First-principles data

Compound & Symmetry & Functional & Result \\
\hline
La2Ta3Ge4 & P21/c & r2SCAN meta-GGA & 4s orbital population per Ge atom (occupied states) 1.3; DOS-weighted average of E − EF over occupied Ge 4s states -8.91 eV; 4p orbital population per Ge atom (occupied states) 2.9; DOS-weighted average of E − EF over occupied Ge 4p states -2.98 eV \\
Ba2Pt3Ga & Pmm2 & r2SCAN meta-GGA & closest Pt–Ga contact distance 2.44 angstrom; distance between nearest platinum atoms 2.61 angstrom; closest Ba–Pt contact distance 3.29 angstrom \\
ThReB4 & Cmmm & r2SCAN meta-GGA & Im ε_inter at ħω = 3 eV 14; Im ε_inter at ħω = 5 eV 13 \\
Mg6RhIr2 & P-3m1 & r2SCAN meta-GGA & Im ε_inter at ħω = 0.5 eV 28; Im ε_inter at ħω = 0.75 eV 38; Im ε_inter at ħω = 1 eV 30; Im ε_inter at ħω = 1.25 eV 28; Im ε_inter at ħω = 1.5 eV 23; Im ε_inter at ħω = 2 eV 17 \\